ordered Cd₀.₂Hg₀.₂Zn₀.₆Se (Cm) by DFT-PBEsol (remark: doubtful) → extinction coefficient at 589 nm 0.423